DFT results

r2SCAN predicts that INi₂Si₂Sm₂ in P4̄m2 has a cell volume per atom of 22.4 A^3/atom.
r2SCAN predicts that the (100) facet of Cr₃In₂O₁₂ in Ia3̄d (non-spin-polarized) has a surface formation energy of 0.57 J/m^2.
r2SCAN gives the (112) facet of Ge₂SbTeZr₂ in P4/nmm an E_vac − EF of 4.31 eV.
r2SCAN predicts that the (001) facet of Ag₇₁Al₈Ir in P4/m (slab: large) has a r²SCAN adsorption energy of H₂O of -0.40 eV, a r²SCAN adsorption energy of NH₃ of -0.74 eV and a ΔEad(H₂O) − ΔEad(NH₃) from DFT with r²SCAN of 0.34 eV.